Simulation summary

Compound & Case & Functional & Remark & Result \\
\hline
the reaction HI* → H* + I* on Si-terminated PtSi(011) (axes b < a < c) precovered with 6.3 I per nm² & 1.58 nm² cell & harmonic transition-state theory on rev-vdW-DF2 & this method missed its lab check on clean surfaces' barriers; the surface itself rearranges & log10(k1/s⁻¹), forward step, T = 200 °C 3.5; log10(k1/s⁻¹), forward step, T = 300 °C 4.9; log10(k1/s⁻¹), forward step, T = 400 °C 5.9; log10 kb (s⁻¹ per site, unit coverages) at 300 °C 6.7; log10 of the reactive sticking coefficient at 300 °C, neglecting site blocking by the layer -7.7 \\
hydroxylated w-ZnO(0001) with a bridging OH coverage of 5.6 nm⁻² & surface O atom (bonded to H and Zn, and to Si of the adsorbate; donating an H bond to O; 0.6 Å above the adsorbate-free surface's top heavy atom) beside intact adsorbed SiH2I2, 0.92 nm⁻² coverage & r2SCAN ΔSCF on r2SCAN+rVV10 geometries & its lab check passed, but had no case like this; the slab has an unscreened polarization field; the slab's own field lowers the top's lines by roughly 0.2 eV against the substrate's; at best metastable, as a reacted form is lower; a bond of the surface opens & binding energy Eb of the oxygen 1s level with respect to the vacuum level of the surface without adsorbates (calibrated to one measured line) 534.83 eV; ΔEB(O 1s) relative to the substrate line 1.55 eV; ΔBE_initial(O 1s) vs. substrate peak 0.50 eV \\
indium gallium oxide (amorphous, 1 In per 1 Ga) & In atom (bonded to 6 O; 3.43 Å from the defect) at interstitial H (charge +1; as a hydroxyl; nearest metals Ga at 2.5 Å, In at 2.6 Å, In at 2.9 Å, Ga at 3.1 Å and Ga at 3.2 Å) & r2SCAN & such values missed their lab check, which had only other elements; a learned potential made the glass & QCC C_Q for In-115 207 MHz; electric-field-gradient (EFG) asymmetry η 0.41 \\
otherwise clean Si(001)-(2×1) with one subsurface Ge atom directly below the reaction site & reaction SiH3* → SiH2* + H* (decomposition of an adsorbed fragment; the group's H moves to a surface Si atom that is three or more bonds from its site) at the two atoms of one dimer (Si-SiH3 and Si-H), cell cross-section 2.36 nm² parallel to the surface & r2SCAN+rVV10 & a bare dimer is flat rather than buckled in some state & difference in zero-point energy between products and reactants (products minus reactants) -0.04 eV \\
polar orthorhombic (Pca21) Hf0.5Zr0.5O2 with Be on 3.12% of the cation sites and compensating vacancies on 1.56% of the O sites & (001) film at 0% biaxial strain, one quasi-random Zr16Hf15BeO63 cell, uniform polarization reversal with the polar and spacer layers swapping roles & r2SCAN+rVV10 & - & volume per cation at the transition state 33.51 Å3; computed band gap (at the transition state) 4.51 eV \\
aqueous-phase scission of the Si-O linkage by H2PO4⁻ in the Si(OSiH3)(CH3)2-OSiH3 cluster representing an organosilicate low-κ dielectric & extra explicit waters: 3, etchant: 1 M, mechanism: associative & B3LYP-D4/C-PCM & this method missed its lab check & rise in G at 25 °C evaluated between the same two points as the ωB97M-V barrier 92.6 kJ/mol \\
clean (010)-oriented NiSi surface (Pnma convention, b shorter than a and c) & surface Ni atom (bonded to 5 Si, and to I of the adsorbate; 0.1 Å above the adsorbate-free surface's top heavy atom) beside reacted TiI4 (split into I2Ti (on Ni and Si), I (on Si) and I (on Ni)), 0.89 nm⁻² coverage & RPBE ΔSCF on r2SCAN+rVV10 geometries & its lab check passed, but had no case like this; the thin slab distorts; the surface is metastable, as it has a lower form; its calibration, in a metal, may not carry over; other products may be lower & BE(Ni 2p3/2) relative to the Fermi edge with single-line experimental calibration 852.81 eV \\
Ni(CH2CHCH2)Cp adsorbed on Ni-terminated δ-Ni2Si(100) (axes b < a < c) precovered with 5.7 CH3 per nm² & 1.05 nm² of surface per periodic cell & optB88-vdW//rev-vdW-DF2 & the same calculation in rev-vdW-DF2 missed its lab check on clean surfaces & formation energy with respect to gas-phase allyl(cyclopentadienyl)nickel -0.87 eV \\